Simulation summary

r2SCAN meta-GGA run on calcio-olivine (calcium orthosilicate), gap: HSE06, wavelength: 589, thickness: 500 finished: calculated Kane energy parameter of the lowest vertical band-to-band transition = 0.00 eV
r2SCAN meta-GGA run on SrGe(BO3)2 (#148) finished: calculated Kane energy parameter of the lowest vertical band-to-band transition = 2.74 eV
r2SCAN meta-GGA run on wurtzite-derived Mg2PN3 finished: calculated Kane energy parameter of the lowest vertical band-to-band transition = 0.09 eV
r2SCAN meta-GGA run on gamma-MgH2 (Pbcn) finished: calculated Kane energy parameter of the lowest vertical band-to-band transition = 0.00 eV